## cadmium indium aluminum oxide CdInAlO₄ (space group R3m, #160), (112̄0) biaxial strain, ε = -0.8%
revPBE+D3 results
electron effective mass: 0.24 m_e

## ZnSiN2 (space group R3m)
DFT (r2SCAN) results
electron effective mass: 0.25 m_e

## ordered In₀.₅Ga₀.₅Se (space group P3m1, #156), +1.5% uniaxial deformation along [112̄0]
PBEsol+D3(BJ) results
remark: doubtful: the gap is so narrow that the bands may be inverted
electron effective mass: 0.05 m_e

## WO₃ (tungstia) (space group Pbca, #61), +1% uniaxial deformation along [001]
DFT-PBE results
electron effective mass: 0.39 m_e
measured: unstrained WO3 (P21/c): electron mass = 0.9 m_e (298 K, approximate value)

## AlSiGeTaO₈ (space group I4̄m2, #119), (001) biaxial strain, ε = +0.5%
DFT (LDA) results
electron effective mass: 0.94 m_e

## magnesium cadmium zinc oxide MgCdZn₂O₄ (space group Pm, #6)
mBJ results
electron effective mass: 0.36 m_e

## WMoO6 (space group P21)
SCAN results
remark: doubtful
electron effective mass: 0.51 m_e

## ordered Cd₀.₅Zn₀.₅S (space group P3m1, #156)
DFT-PBE results
electron effective mass: 0.14 m_e

## ordered GaTe₀.₅Se₀.₅ (space group P6₃mc, #186)
r²SCAN+D3(BJ) results
remark: doubtful
electron effective mass: 0.14 m_e

## LaTaO₄ (lanthanum orthotantalate) (space group P4̄m2, #115)
DFT-PBEsol results
electron effective mass: 0.81 m_e

## orthorhombic MgGeN2 (space group Pna21), -1.5% biaxial strain in the (001) plane
TPSS results
electron effective mass: 0.23 m_e

## cesium barium vanadium oxide Cs₂BaV₄O₁₂ (space group P4/mmm, #123)
DFT-PBEsol results
electron effective mass: 2.26 m_e

## moissanite-6H (carborundum), (0001) biaxial strain, ε = -1.6%
DFT-PBEsol results
electron effective mass: 0.64 m_e
measured: unstrained SiC (6H, P63mc): electron mass = 0.69 m_e

## barium zirconium titanium oxide Ba₂ZrTiO₆ (space group P4/mmm, #123)
DFT (LDA) results
electron effective mass: 0.56 m_e

## ordered GaP₀.₂₅As₀.₇₅ (space group Pc, #7), under biaxial strain of +3% in the (010) plane, other dimensions fixed
DFT (r2SCAN) results
electron effective mass: 0.05 m_e
measured: GaP0.25As0.75 (alloy, F-43m): electron mass = 0.15 m_e (5.7e+18 carriers per cm³, 300 K, n-type, reflectivity and Faraday rotation)

## magnesium cadmium zinc oxide Mg₂CdZnO₄ (space group I4/mmm, #139)
PBE+D3 results
electron effective mass: 0.22 m_e

## SnSiO4 (space group Pc), +1.5% biaxial strain in the (001) plane
DFT-PBEsol results
electron effective mass: 0.59 m_e

## PbHg3Zn2S6 (space group P3m1)
PW91 results
remark: doubtful: the gap is so narrow that the bands may be inverted
electron effective mass: 0.08 m_e

## potassium lanthanum titanium oxide KLaTi₂O₆ (space group P4/mmm, #123), (001) biaxial strain, ε = +2%
DFT (LDA) results
remark: doubtful
electron effective mass: 0.59 m_e

## paratellurite (tellurium(IV) oxide), -1.2% uniaxial deformation along [110]
DFT (r2SCAN) results
electron effective mass: 0.93 m_e

## potassium tantalum niobium oxide K₂TaNbO₆ (space group R3m, #160), (0001) biaxial strain, ε = +1.5%
PW91 results
electron effective mass: 0.73 m_e

## ordered ZnS₀.₇₅Te₀.₂₅ (space group Cm, #8)
TASK results
electron effective mass: 0.25 m_e

## barium calcium titanium oxide BaCaTi₂O₆ (space group P4mm, #99), (001) biaxial strain, ε = -1.5%
MS2 results
electron effective mass: 0.79 m_e

## hafnium tin oxide HfSnO₄ (space group I4₁/a, #88), at 4 GPa
MS2 results
electron effective mass: 0.38 m_e